First-principles data

Within DFT (r2SCAN), Mg2Rh5AgB2 (P4/mbm, No. 127) is found to have an imaginary dielectric function ε_2 (interband only) at 0.5 eV of 42, an imaginary dielectric function ε_2 (interband only) at 0.75 eV of 31, an imaginary dielectric function ε_2 (interband only) at 1 eV of 31, an imaginary dielectric function ε_2 (interband only) at 1.25 eV of 26, an imaginary dielectric function ε_2 (interband only) at 1.5 eV of 26 and an imaginary dielectric function ε_2 (interband only) at 2 eV of 19. Within DFT (r2SCAN), NiInNbSe3 (P21/m, No. 11) is found to have an imaginary dielectric function ε_2 (interband only) at 0.5 eV of 15, an imaginary dielectric function ε_2 (interband only) at 0.75 eV of 8.2, an imaginary dielectric function ε_2 (interband only) at 1 eV of 6.5, an imaginary dielectric function ε_2 (interband only) at 1.25 eV of 9.4, an imaginary dielectric function ε_2 (interband only) at 1.5 eV of 8.5 and an imaginary dielectric function ε_2 (interband only) at 2 eV of 12. ScHfCu2Al4 (Amm2, No. 38) was studied in DFT (r2SCAN), where its imaginary dielectric function ε_2 (interband only) at 3 eV equals 15 and its imaginary dielectric function ε_2 (interband only) at 5 eV equals 12. Zr8Rh3Cu (P4/mmm, No. 123) was studied in DFT (r2SCAN), where its imaginary dielectric function ε_2 (interband only) at 3 eV equals 15 and its imaginary dielectric function ε_2 (interband only) at 5 eV equals 11. Within DFT (r2SCAN), Y2MgRh4Ga3 (P-4m2, No. 115) is found to have an imaginary dielectric function ε_2 (interband only) at 0.5 eV of 52, an imaginary dielectric function ε_2 (interband only) at 0.75 eV of 48, an imaginary dielectric function ε_2 (interband only) at 1 eV of 36, an imaginary dielectric function ε_2 (interband only) at 1.25 eV of 28, an imaginary dielectric function ε_2 (interband only) at 1.5 eV of 27 and an imaginary dielectric function ε_2 (interband only) at 2 eV of 18. Within DFT (r2SCAN), LaPd8P2 (C2/m) is found to have an imaginary dielectric function ε_2 (interband only) at 3 eV of 12 and an imaginary dielectric function ε_2 (interband only) at 5 eV of 5.7. Within DFT (r2SCAN), MgNi6As3P (P-6m2, No. 187) is found to have an imaginary dielectric function ε_2 (interband only) at 3 eV of 12 and an imaginary dielectric function ε_2 (interband only) at 5 eV of 8.2. La3Ru2Zn (P4/mmm, No. 123) was studied in DFT (r2SCAN), where its imaginary dielectric function ε_2 (interband only) at 3 eV equals 15 and its imaginary dielectric function ε_2 (interband only) at 5 eV equals 8.6. Within DFT (r2SCAN), C14 MgCo2 (P63/mmc) is found to have an imaginary dielectric function ε_2 (interband only) at 0.5 eV of 113, an imaginary dielectric function ε_2 (interband only) at 0.75 eV of 36, an imaginary dielectric function ε_2 (interband only) at 1 eV of 26, an imaginary dielectric function ε_2 (interband only) at 1.25 eV of 20, an imaginary dielectric function ε_2 (interband only) at 1.5 eV of 18 and an imaginary dielectric function ε_2 (interband only) at 2 eV of 16. Within DFT (r2SCAN), Ba2Au4In3Sb (P-4m2, No. 115) is found to have an imaginary dielectric function ε_2 (interband only) at 0.5 eV of 79, an imaginary dielectric function ε_2 (interband only) at 0.75 eV of 50, an imaginary dielectric function ε_2 (interband only) at 1 eV of 34, an imaginary dielectric function ε_2 (interband only) at 1.25 eV of 28, an imaginary dielectric function ε_2 (interband only) at 1.5 eV of 25 and an imaginary dielectric function ε_2 (interband only) at 2 eV of 17. Within DFT (r2SCAN), NpZn3P3 (P63/mmc, No. 194) is found to have an imaginary dielectric function ε_2 (interband only) at 0.5 eV of 6.3, an imaginary dielectric function ε_2 (interband only) at 0.75 eV of 13, an imaginary dielectric function ε_2 (interband only) at 1 eV of 8.6, an imaginary dielectric function ε_2 (interband only) at 1.25 eV of 4.5, an imaginary dielectric function ε_2 (interband only) at 1.5 eV of 3.3 and an imaginary dielectric function ε_2 (interband only) at 2 eV of 4.1. Within DFT (r2SCAN), MgTi2Ir3 (P4/mmm, No. 123) is found to have an imaginary dielectric function ε_2 (interband only) at 3 eV of 22 and an imaginary dielectric function ε_2 (interband only) at 5 eV of 13. Within DFT (r2SCAN), Ni3Pd3Sn2 (Pmmm, No. 47) is found to have an imaginary dielectric function ε_2 (interband only) at 0.5 eV of 45, an imaginary dielectric function ε_2 (interband only) at 0.75 eV of 60, an imaginary dielectric function ε_2 (interband only) at 1 eV of 83, an imaginary dielectric function ε_2 (interband only) at 1.25 eV of 61, an imaginary dielectric function ε_2 (interband only) at 1.5 eV of 46 and an imaginary dielectric function ε_2 (interband only) at 2 eV of 27. Within DFT (r2SCAN), Pd12CuSn3 (P4/mmm, No. 123) is found to have an imaginary dielectric function ε_2 (interband only) at 0.5 eV of 88, an imaginary dielectric function ε_2 (interband only) at 0.75 eV of 60, an imaginary dielectric function ε_2 (interband only) at 1 eV of 42, an imaginary dielectric function ε_2 (interband only) at 1.25 eV of 43, an imaginary dielectric function ε_2 (interband only) at 1.5 eV of 41 and an imaginary dielectric function ε_2 (interband only) at 2 eV of 24. Within DFT (r2SCAN), dhcp Co is found to have an imaginary dielectric function ε_2 (interband only) at 3 eV of 14 and an imaginary dielectric function ε_2 (interband only) at 5 eV of 4.2. Within r2SCAN+rVV10, Cs2Se2Cl (C2/m, No. 12) is found to have an imaginary dielectric function ε_2 (interband only) at 0.5 eV of 8.7, an imaginary dielectric function ε_2 (interband only) at 0.75 eV of 7.3, an imaginary dielectric function ε_2 (interband only) at 1 eV of 11, an imaginary dielectric function ε_2 (interband only) at 1.25 eV of 6.4, an imaginary dielectric function ε_2 (interband only) at 1.5 eV of 4.7 and an imaginary dielectric function ε_2 (interband only) at 2 eV of 2.3. Within DFT (r2SCAN), NbRhGa2 (P4/mmm, No. 123) is found to have an imaginary dielectric function ε_2 (interband only) at 0.5 eV of 31, an imaginary dielectric function ε_2 (interband only) at 0.75 eV of 38, an imaginary dielectric function ε_2 (interband only) at 1 eV of 39, an imaginary dielectric function ε_2 (interband only) at 1.25 eV of 35, an imaginary dielectric function ε_2 (interband only) at 1.5 eV of 25 and an imaginary dielectric function ε_2 (interband only) at 2 eV of 18. Within DFT (r2SCAN), SrMg3 (Fm-3m, No. 225) is found to have an imaginary dielectric function ε_2 (interband only) at 3 eV of 5.8 and an imaginary dielectric function ε_2 (interband only) at 5 eV of 1.4. PdPt2Au (R-3m) was studied in DFT (r2SCAN), where its imaginary dielectric function ε_2 (interband only) at 3 eV equals 10 and its imaginary dielectric function ε_2 (interband only) at 5 eV equals 4.8. Fe5Rh (P4/mmm, No. 123) was studied in DFT (r2SCAN), where its imaginary dielectric function ε_2 (interband only) at 3 eV equals 18 and its imaginary dielectric function ε_2 (interband only) at 5 eV equals 6.6. Within DFT (r2SCAN), CrCoPt2 (P4/mmm, No. 123) is found to have an imaginary dielectric function ε_2 (interband only) at 3 eV of 19 and an imaginary dielectric function ε_2 (interband only) at 5 eV of 6.7. Within DFT (r2SCAN), ZrCu2Al2 (I4/mmm, No. 139) is found to have an imaginary dielectric function ε_2 (interband only) at 3 eV of 16 and an imaginary dielectric function ε_2 (interband only) at 5 eV of 8.7. ZrCuAl2 (P4/mmm) was studied in DFT (r2SCAN), where its imaginary dielectric function ε_2 (interband only) at 0.5 eV equals 26, its imaginary dielectric function ε_2 (interband only) at 0.75 eV equals 24, its imaginary dielectric function ε_2 (interband only) at 1 eV equals 23, its imaginary dielectric function ε_2 (interband only) at 1.25 eV equals 19, its imaginary dielectric function ε_2 (interband only) at 1.5 eV equals 16 and its imaginary dielectric function ε_2 (interband only) at 2 eV equals 13. Within DFT (r2SCAN), Sc2IrAl3 (P63/mmc, No. 194) is found to have an imaginary dielectric function ε_2 (interband only) at 0.5 eV of 45, an imaginary dielectric function ε_2 (interband only) at 0.75 eV of 43, an imaginary dielectric function ε_2 (interband only) at 1 eV of 37, an imaginary dielectric function ε_2 (interband only) at 1.25 eV of 27, an imaginary dielectric function ε_2 (interband only) at 1.5 eV of 25 and an imaginary dielectric function ε_2 (interband only) at 2 eV of 24. Within DFT (r2SCAN), HfPdSi (P-62m, No. 189) is found to have an imaginary dielectric function ε_2 (interband only) at 0.5 eV of 42, an imaginary dielectric function ε_2 (interband only) at 0.75 eV of 36, an imaginary dielectric function ε_2 (interband only) at 1 eV of 33, an imaginary dielectric function ε_2 (interband only) at 1.25 eV of 26, an imaginary dielectric function ε_2 (interband only) at 1.5 eV of 21 and an imaginary dielectric function ε_2 (interband only) at 2 eV of 18. Ba2CuAu3 (Fmmm, No. 69) was studied in DFT (r2SCAN), where its imaginary dielectric function ε_2 (interband only) at 0.5 eV equals 26, its imaginary dielectric function ε_2 (interband only) at 0.75 eV equals 23, its imaginary dielectric function ε_2 (interband only) at 1 eV equals 11, its imaginary dielectric function ε_2 (interband only) at 1.25 eV equals 9.5, its imaginary dielectric function ε_2 (interband only) at 1.5 eV equals 13 and its imaginary dielectric function ε_2 (interband only) at 2 eV equals 13. Within DFT (r2SCAN), La2Pd2Ga (Immm) is found to have an imaginary dielectric function ε_2 (interband only) at 3 eV of 8.9 and an imaginary dielectric function ε_2 (interband only) at 5 eV of 9.0. Hf2Pd9In (P4/mmm, No. 123) was studied in DFT (r2SCAN), where its imaginary dielectric function ε_2 (interband only) at 3 eV equals 18 and its imaginary dielectric function ε_2 (interband only) at 5 eV equals 7.6. YRh3Sn2 (P6/mmm) was studied in DFT (r2SCAN), where its imaginary dielectric function ε_2 (interband only) at 3 eV equals 7.7 and its imaginary dielectric function ε_2 (interband only) at 5 eV equals 6.7. Within DFT (r2SCAN), CaY3Pd12 (P4/mmm, No. 123) is found to have an imaginary dielectric function ε_2 (interband only) at 3 eV of 20 and an imaginary dielectric function ε_2 (interband only) at 5 eV of 9.5. Ba2RhInN (P4/mmm, No. 123) was studied in r2SCAN+rVV10, where its imaginary dielectric function ε_2 (interband only) at 3 eV equals 6.2 and its imaginary dielectric function ε_2 (interband only) at 5 eV equals 4.1. Within r2SCAN+rVV10, YBi2 (Pnma, No. 62) is found to have an imaginary dielectric function ε_2 (interband only) at 0.5 eV of 47, an imaginary dielectric function ε_2 (interband only) at 0.75 eV of 31, an imaginary dielectric function ε_2 (interband only) at 1 eV of 30, an imaginary dielectric function ε_2 (interband only) at 1.25 eV of 27, an imaginary dielectric function ε_2 (interband only) at 1.5 eV of 25 and an imaginary dielectric function ε_2 (interband only) at 2 eV of 30.